First-principles data

Zr3O2 [R-3m] by r²SCAN+rVV10 -> modulus of rigidity (G) 62 GPa, modulus of elasticity in tension 168 GPa